Simulation summary

At the r2SCAN-D4/SMD//B3LYP-D4 with 12 explicit outer waters level, the aqueous equilibrium [SbCl3(OH)]⁻ + Cl⁻ + H⁺ ⇌ [SbCl4(H2O)]⁻ (remark: not checked against measurements, and ωB97M-V/SMD's mean absolute error on binding constants is 1.8 log units) shows a log10(K_eq) at T = 25 °C of -4.6. According to r2SCAN on r2SCAN+rVV10 geometries, a surface Zn atom (bonded to 3 O, and to F of the adsorbate; 1.6 Å below the adsorbate-free surface's top heavy atom) beside reacted NF3 (split into NO (with O from the slab, on O), F (on In and Zn) and 2 × F (on Ga)) on InGaZnO₄ (amorphous, bare surface) (areal coverage of 0.86 per square nanometer) (remark: one small patch, and a learned potential made the glass; other products may be lower) has an initial-state Bader charge of Zn (no core hole) of 1.34 e and a QTAIM charge of Zn in the presence of the core hole, including the hole's charge of 1.92 e. According to RPBE, a single Cu adatom on Pd_1ML/Cu(100) (pseudomorphic) (remark: not checked against measurements; the adatom is partly embedded, or the surface buckles under it; the added element's arrangement is assumed) has a hopping barrier along the easiest diffusion direction of 0.631 eV. At the ωB97M-V//ωB97X-D3(BJ) level, the gas-phase dissociative electron attachment e⁻ + F3NO → NF3 + O⁻ (remark: not checked against measurements) shows an E_th (thermochemical, 0 K) of 1.42 eV. At the PBEsol ΔSCF on r2SCAN+rVV10 geometries level, a surface Ir atom (bonded to 9 Ir, and to C of the adsorbate; 0.2 Å above the adsorbate-free surface's top heavy atom) beside intact adsorbed COS on clean Ir(111) surface (areal coverage of 0.98 per square nanometer) (remark: its lab check passed, but had no case like this; at best metastable, as a reacted form is lower) shows an E_B(Ir 4f7/2) (E_F = 0, calibrated to one experimental line) of 60.87 eV and a ΔBE(Ir 4f7/2) vs. the substrate peak of 0.06 eV. At the ωB97M-V//ωB97X-D3(BJ) level, gaseous InH(OtBu)⁺ (cation of: (tert-butoxo)hydridoindium) shows a multiplicity of the electronic ground state of 1. At the r2SCAN+rVV10 level, a bilayer of WSSe (Se-W-S from the bottom) on WSSe (S-W-Se from the bottom) in AbA CbC stacking (stacking sequence read from the bottom up, capital letters denote anions) (remark: not checked against measurements) shows a stacking energy relative to AbA BaB of 25.74 meV per unit cell, a vdW gap d_vdW (atomic plane to atomic plane) of 3.442 Å, an interlayer shear mode frequency in the rigid-layer approximation of 9.1 cm^-1 and a rigid-layer breathing mode frequency of 24.4 cm^-1. According to ωB97M-V/SMD//B3LYP-D4, the aqueous cleavage of the Ga-O bond of Ga(OH)2(H2O)-OZn(OH)(H2O)2 (a cluster model of an oxide of In, Ga, Zn or Sn, such as IGZO or ITO) by oxalic acid (3 additional explicit waters, etchant concentration 1 mol/L, via initial coordination of the entering group to the metal) (remark: this method missed its lab check; rough, as its top isn't a saddle; the metal has fewer neighbors than in many solids, so may react far more easily than its film; the metal may hold too few waters; ωB97M-V's barriers on metals are below measured ones; forms with a further bridge, which can be much lower, were left out) has a gas-phase electronic component of the free-energy barrier at 25 °C of -7.4 kJ mol⁻¹, an implicit-solvent correction to the activation free energy at 25 °C of 55.9 kJ mol⁻¹, a ZPE correction to the activation free energy at 25 °C of -4.4 kJ mol⁻¹, a thermal enthalpy correction to ΔG‡ (excluding ZPE) at 25 °C of -1.6 kJ mol⁻¹ and a -TΔS term in the Gibbs free energy barrier at 25 °C of 1.4 kJ mol⁻¹.